DFT results

At the r2SCAN+rVV10 level, monoclinic KTl$_{2}$NpCl$_{8}$ in No. 10 shows a free-carrier plasma frequency of 0.17 eV, a square root of the mean-square Fermi velocity of 0.98 ×10⁵ m/s, a smallest principal plasma frequency of 0.11 eV, a maximum Drude plasma frequency of 0.25 eV and a transport spin polarisation of 57 %.
At the r2SCAN meta-GGA level, orthorhombic La$_{2}$RuGe$_{3}$ in No. 69 shows a free-carrier plasma frequency of 2.35 eV, a square root of the mean-square Fermi velocity of 2.73 ×10⁵ m/s, a λ × ρ$_{0}$ of 26.5 ×10⁻¹⁶ Ω m², a smallest principal plasma frequency of 1.98 eV, a maximum Drude plasma frequency of 2.85 eV and a ρ$_{0λ}$ along the best axis of 19.2 ×10⁻¹⁶ Ω m².
At the r2SCAN meta-GGA level, tetragonal pentatantalum trisilicide shows a free-carrier plasma frequency of 2.50 eV, a square root of the mean-square Fermi velocity of 3.04 ×10⁵ m/s, a λ × ρ$_{0}$ of 26.7 ×10⁻¹⁶ Ω m², a smallest principal plasma frequency of 2.33 eV, a maximum Drude plasma frequency of 2.81 eV and a ρ$_{0λ}$ along the best axis of 24.1 ×10⁻¹⁶ Ω m².
At the r2SCAN meta-GGA level, cubic MgIrZn$_{2}$ in No. 225 shows a free-carrier plasma frequency of 7.29 eV, a square root of the mean-square Fermi velocity of 9.03 ×10⁵ m/s and a λ × ρ$_{0}$ of 8.71 ×10⁻¹⁶ Ω m².
According to r2SCAN meta-GGA, tetragonal Ag$_{4}$Zn$_{4}$Al in No. 139 has a free-carrier plasma frequency of 7.51 eV, a square root of the mean-square Fermi velocity of 13.1 ×10⁵ m/s, a λ × ρ$_{0}$ of 11.8 ×10⁻¹⁶ Ω m², a smallest principal plasma frequency of 7.03 eV, a maximum Drude plasma frequency of 8.38 eV and a ρ$_{0λ}$ along the best axis of 9.76 ×10⁻¹⁶ Ω m².
According to r2SCAN meta-GGA, orthorhombic CuTiS$_{3}$ in No. 62 has a free-carrier plasma frequency of 2.33 eV, a square root of the mean-square Fermi velocity of 2.74 ×10⁵ m/s, a λ × ρ$_{0}$ of 25.8 ×10⁻¹⁶ Ω m², a smallest principal plasma frequency of 1.43 eV, a maximum Drude plasma frequency of 3.46 eV and a ρ$_{0λ}$ along the best axis of 12.1 ×10⁻¹⁶ Ω m².
According to r2SCAN meta-GGA, MgFeW2N4 in P21/m has a free-carrier plasma frequency of 1.32 eV, a square root of the mean-square Fermi velocity of 2.87 ×10⁵ m/s, a λ × ρ$_{0}$ of 85.9 ×10⁻¹⁶ Ω m², a smallest principal plasma frequency of 0.50 eV, a maximum Drude plasma frequency of 1.70 eV and a ρ$_{0λ}$ along the best axis of 51.5 ×10⁻¹⁶ Ω m².
According to r2SCAN+rVV10, orthorhombic Ca$_{3}$Bi$_{2}$F in No. 62 has a free-carrier plasma frequency of 3.37 eV, a square root of the mean-square Fermi velocity of 9.07 ×10⁵ m/s, a λ × ρ$_{0}$ of 40.1 ×10⁻¹⁶ Ω m², a smallest principal plasma frequency of 0.15 eV, a maximum Drude plasma frequency of 5.82 eV and a ρ$_{0λ}$ along the best axis of 13.4 ×10⁻¹⁶ Ω m².
According to r2SCAN meta-GGA, orthorhombic WCoRu in No. 46 has a free-carrier plasma frequency of 3.43 eV, a square root of the mean-square Fermi velocity of 2.74 ×10⁵ m/s, a λ × ρ$_{0}$ of 12.5 ×10⁻¹⁶ Ω m², a smallest principal plasma frequency of 2.80 eV, a maximum Drude plasma frequency of 4.15 eV and a ρ$_{0λ}$ along the best axis of 8.74 ×10⁻¹⁶ Ω m².
At the r2SCAN meta-GGA level, Ti6TaCo5 in Immm shows a free-carrier plasma frequency of 2.80 eV, a square root of the mean-square Fermi velocity of 2.72 ×10⁵ m/s, a λ × ρ$_{0}$ of 18.5 ×10⁻¹⁶ Ω m², a smallest principal plasma frequency of 2.56 eV, a maximum Drude plasma frequency of 2.93 eV and a ρ$_{0λ}$ along the best axis of 17.1 ×10⁻¹⁶ Ω m².
According to r2SCAN meta-GGA, orthorhombic Lu$_{4}$Ni$_{13}$C$_{4}$ in No. 65 has a free-carrier plasma frequency of 2.11 eV, a square root of the mean-square Fermi velocity of 2.11 ×10⁵ m/s, a λ × ρ$_{0}$ of 25.6 ×10⁻¹⁶ Ω m², a smallest principal plasma frequency of 1.91 eV, a maximum Drude plasma frequency of 2.29 eV and a ρ$_{0λ}$ along the best axis of 24.1 ×10⁻¹⁶ Ω m².
At the r2SCAN meta-GGA level, tetragonal Ag$_{8}$Ge in No. 139 shows a free-carrier plasma frequency of 5.89 eV, a square root of the mean-square Fermi velocity of 9.49 ×10⁵ m/s, a λ × ρ$_{0}$ of 14.0 ×10⁻¹⁶ Ω m², a smallest principal plasma frequency of 5.69 eV, a maximum Drude plasma frequency of 6.29 eV and a ρ$_{0λ}$ along the best axis of 12.1 ×10⁻¹⁶ Ω m².
According to r2SCAN meta-GGA, orthorhombic FeNiB$_{2}$ in No. 38 has a free-carrier plasma frequency of 2.91 eV, a square root of the mean-square Fermi velocity of 3.05 ×10⁵ m/s, a λ × ρ$_{0}$ of 18.9 ×10⁻¹⁶ Ω m², a smallest principal plasma frequency of 2.53 eV, a maximum Drude plasma frequency of 3.43 eV and a ρ$_{0λ}$ along the best axis of 14.2 ×10⁻¹⁶ Ω m².
At the r2SCAN meta-GGA level, tetragonal Pd$_{12}$CuIn$_{3}$ in No. 123 shows a free-carrier plasma frequency of 3.85 eV, a square root of the mean-square Fermi velocity of 3.75 ×10⁵ m/s, a λ × ρ$_{0}$ of 15.6 ×10⁻¹⁶ Ω m², a smallest principal plasma frequency of 3.35 eV, a maximum Drude plasma frequency of 4.07 eV and a ρ$_{0λ}$ along the best axis of 13.5 ×10⁻¹⁶ Ω m².
According to r2SCAN meta-GGA, La2Rh2O7 in Fd-3m has a free-carrier plasma frequency of 1.47 eV, a square root of the mean-square Fermi velocity of 1.99 ×10⁵ m/s, a λ × ρ$_{0}$ of 47.7 ×10⁻¹⁶ Ω m² and a transport spin polarisation of -100 %.
According to r2SCAN meta-GGA, monoclinic Ba$_{4}$Pt$_{2}$Ga$_{3}$ in No. 12 has a free-carrier plasma frequency of 2.67 eV, a square root of the mean-square Fermi velocity of 3.96 ×10⁵ m/s, a λ × ρ$_{0}$ of 29.6 ×10⁻¹⁶ Ω m², a smallest principal plasma frequency of 1.87 eV, a maximum Drude plasma frequency of 3.72 eV and a ρ$_{0λ}$ along the best axis of 17.3 ×10⁻¹⁶ Ω m².